1. ferroelectric orthorhombic HfO2, Mg incorporated on the Hf sublattice paired with Mg incorporated on the Hf sublattice, charge -1, spin 1/2, about C1 symmetry, nucleus: Hf with 7 O at 2.06 to 2.28 Å, 4.14 Å from the atom with the most spin: hybrid DFT (HSE06) (remark: this charge is never the stable one; the electron may be partly the host's own) integrated spin magnetization in the atom's Voronoi volume 0.000 electrons
2. Mo(110)-(2×1)-O, 0.5 ML O in threefold hollow sites, one impact of a neutral 25 eV Ar atom, normal incidence, aimed at a point 0.1 Å from the middle of the widest gap between the top atoms, trajectory passing 1.57 Å from a Mo atom 0.1 Å below the top and 1.60 Å from a Mo atom 0.1 Å below the top, slab at 0 K, at peak force on the projectile: PBEsol on r²SCAN geometries (remark: not checked against measurements; one trajectory, not a mean) PE vs. resting slab + distant projectile 12.90 eV
3. bare AlN(10-10), C atom (in C2H6N; bonded to 3 H and N; C-N 1.45 Å) of reacted ZrCp(NMe2)3 (split into C9H17N2Zr (on Al and N) and C2H6N (on Al)), coverage 0.59 per nm²: r²SCAN on r²SCAN+rVV10 geometries (remark: other products may be lower) ground-state Bader charge of C 0.36 e, Bader charge of C with the core hole (hole charge included) -0.76 e, Bader electrons gained by the adsorbate upon core-hole creation (overestimates the charge transfer) 0.14
4. alpha-Al2O3 (R-3c), Ni incorporated on the Al sublattice, net magnetization 0 μB (q = +1), 1 μB (q = 0): HISS (remark: this method missed its lab check) transition level ε(+1/0) measured from the VBM 1.69 eV, transition level ε(+1/0) measured down from the CBM 7.76 eV
5. aqueous cleavage of the Si-O bond of SiF-O at a corner of the prism Si6O9, on the edge between its two triangles, whose other corners bear H (a cluster model of SiO2) by OH⁻, associative pathway, 3 additional explicit waters, etchant concentration 1 mol/L: PBE0-D3(BJ)/SMD//B3LYP-D4 (remark: this method missed its lab check) ΔG of the reactant complex vs. separated reactants (25 °C) 38.1 kJ/mol, Gibbs free energy difference ΔG at 25 °C of transition state 1 (Si-O formation accompanied by H transfer) with respect to the sum of the isolated reactants 50.2 kJ/mol, G(adduct intermediate) − G(separated reactants) at 25 °C -39.4 kJ/mol, ΔG_TS2 relative to the free reactants (Si-O breaking, T = 25 °C) 5.0 kJ/mol, relative Gibbs energy of the post-reaction complex (25 °C, separated reactants as zero) -45.3 kJ/mol
6. interstitial O near the interface of nitrided SiO2 on Si(110), 1.9 Å into the Si from interface 1, bonded to 2 Si at charge 0: hybrid DFT (HSE06) (remark: one site in one model) M_tot (spin) for charge state 0 0.00 μB, d_min of the O atom (bond to Si, q = 0) 1.607 Å, IAO atomic charge of O for the defect in charge state 0 -0.92 e
7. amorphous gallium zinc oxide with an atomic Ga:Zn ratio of 1:2, O atom (bonded to 1 Ga and 2 Zn; to 1 Ga and 3 Zn without the defect; 2.76 Å from the defect) at an O vacancy (charge +2; the missing O was bonded to 4 Zn; nearest metals Zn at 2.4 Å, Zn at 2.5 Å, Zn at 2.7 Å, Zn at 2.8 Å and Zn at 3.2 Å): DFT (r2SCAN) (remark: such values missed their lab check; a learned potential made the glass) electric quadrupole coupling constant C_Q of the O-17 nucleus 5.25 MHz, electric-field-gradient (EFG) asymmetry η 0.40
8. amorphous indium zinc oxide with an atomic In:Zn ratio of 1:1, In atom (bonded to 6 O at 2.10 to 2.32 Å), non-defective cell, melt-quench realization 7: HSE06 on r²SCAN geometries (remark: such values missed their lab check, which had only other elements; a learned potential made the glass) ¹¹⁵In quadrupolar coupling constant C_Q -186 MHz
9. WSi2(001)/Pca2_1-HfO2(001)/WSi2(001) junction in short circuit with Si termination of both electrodes, 8 cation planes thick, tetragonal WSi2 strained to fit the film, abrupt single-domain model, polarization counted from cubic fluorite: r²SCAN+rVV10 (remark: not checked against measurements) normal component of the electric field within the film (negative if directed against the polarisation) 5.5 MV/cm
10. the aqueous cleavage of the Si-N bond of Si(NH2)F2-NHSiH3 (a cluster model of silicon nitride) by F⁻ with NH4⁺, 3 further explicit waters, etchant at 1 mol/L, its parts already together, an alternative to the lowest path found, associative path: ωB97M-V/SMD//B3LYP-D4 (remark: this method missed its lab check; the vibrations don't confirm a saddle; ωB97M-V's Si-N barriers are far below those from measured etch rates) ΔG‡ at 25 °C (maximum rise in G from the reactants or any prior minimum) 28.3 kJ/mol
11. clean (110) surface of tungsten, Sn atom (bonded to 4 N, and to 3 W of the surface) of intact adsorbed Sn(NMe2)4, adsorption density 0.88 nm⁻²: r²SCAN+rVV10 (remark: at best metastable, as a reacted form is lower) shortest Sn–N bond length 2.07 Å, max. Sn-N bond distance 2.28 Å, distance from Sn to the nearest surface W atom 2.94 Å, Sn-W bond length to surface (max) 3.40 Å, height h above the top non-H atom of the adsorbate-free slab 2.6 Å
12. gaseous AlF(OH)2, name: fluorodihydroxoaluminium: binary-encounter-Bethe (BEB) theory on G0W0 levels//ωB97X-D3(BJ) (remark: not checked against measurements) kiz (Maxwellian, Te = 2 eV) 5.4e-17 m³/s, kiz (Maxwellian, Te = 3 eV) 6.8e-16 m³/s, kiz (Maxwellian, Te = 5 eV) 6.1e-15 m³/s, kiz (Maxwellian, Te = 10 eV) 4e-14 m³/s
13. a-In–Ga–Zn–O with cation ratio In:Ga:Zn = 3:2:1, 11 O atoms (those within 4 Å of the defect) at interstitial H (charge -1; as H on metal; nearest metals Zn at 1.6 Å, In at 1.9 Å, In at 2.8 Å, Ga at 3.1 Å and In at 3.4 Å): DFT (r2SCAN) (remark: not checked against measurements; a learned potential made the glass; usually not the lowest form at this charge; includes a lasting rearrangement of the glass; without the cell's charged background, about 0.2 eV higher per unit of positive charge) mean O 1s ΔBE (initial state, same atoms, defective minus defect-free) 0.04 eV
14. AlEt3 adsorbed on Si(111), with one Cl on each top Si atom, coverage 0.87 per nm², intact: HSE06-D3//r²SCAN+rVV10 (remark: not checked against measurements; counts from the monomer, though the vapour can be largely dimers) adsorption energy (negative if bound) -0.58 eV
15. 4H-SiC(0001), with one OH on each top Si atom, ordered monolayer of the aminosilane C15H33NSi (O-H* + R-SiMe2(NMe2) → O-SiMe2R* + HNMe2, R = undec-10-enyl), 2.44 molecules per nm², 1 per cell: r²SCAN+rVV10 on rev-vdW-DF2 geometries (remark: not checked against measurements; on the hexagonally stacked one of this polytype's two terraces) SAM formation energy per molecule vs the unfunctionalized surface and gas-phase precursor (negative if exothermic) -0.85 eV
16. a Si dangling bond (backed by two Si and one O) with added F near the interface of HfO2/SiO2 on Si(001) (model 2), 0.6 Å into the Si from interface 1, the upper (001) face of Si against SiO2: hybrid DFT (HSE06) (remark: one site in one model; the site was built around H, so may be tight; a lower structure may be missing; not checked against measurements) reaction energy ΔE for passivation with a reservoir of F2 molecules (Fermi level in the middle of the silicon band gap, negative when exothermic) -5.45 eV, energy of passivation by HF with elimination of 1/2 H2 (EF midway between the Si VBM and CBM, negative if exothermic) -2.55 eV